* fluorinated α-Al2O3(0001), with 15.3 bridging F per nm², surface F atom (bonded to 2 Al; level with the surface's top heavy atom; one of 21 alike): PBEsol ΔSCF on r2SCAN+rVV10 geometries (remark: its lab check passed, but had no case like this) F 1s XPS binding energy on the vacuum scale with single-line experimental calibration 692.89 eV